At the DFT-HSE06 level, Ca3MgO [Pm-3m] (lattice fixed to that of Ba3MgO) shows a mean density of states in a window of roughly ±0.2 eV centred on EF of 0.418 states/eV per atom. According to DFT-r2SCAN, ZrTiN2 [P4/mmm] has an atomic volume of 11 Å³/atom. At the LDA (VWN) level, Nb2WB6 [R-3m] (lattice fixed to that of Mo2WB6) shows a mean density of states in a window of roughly ±0.2 eV centred on EF of 0.396 states/eV per atom. At the DFT-PBEsol level, MgCd6SeTe6 [R3m] shows a hole eff. mass (directional harmonic avg.) of 0.185 m₀, a polycrystalline shear modulus in the Voigt-Reuss-Hill approximation of 14.11 GPa, an aggregate Young's modulus Y (VRH) of 38.02 GPa, an elastic stiffness c11 of 64.60 GPa and an elastic stiffness c12 of 32.27 GPa.